| Compound | Space group | Method | Result |
|---|---|---|---|
| GaAl3Sb4 | Cm | PET-OMAD-S (machine-learned potential) | VRH shear modulus G 26.39 GPa; VRH-averaged elastic modulus E 67.36 GPa; ν_VRH 0.276; Vickers hardness (empirical model) 3.985 GPa; polycrystalline longitudinal sound velocity 4.322 km/s; isotropic aggregate V_S 2.404 km/s |
| L12 TiZn3 | Pm-3m | PET-OMAD-S (machine-learned potential) | VRH shear modulus G 49.04 GPa; VRH-averaged elastic modulus E 125.0 GPa; elastic stiffness constant C11 126.3 GPa; elastic stiffness constant C12 75.54 GPa; elastic stiffness constant C44 76.04 GPa; highest Γ-point phonon frequency of the simulation cell 252.3 cm-1 |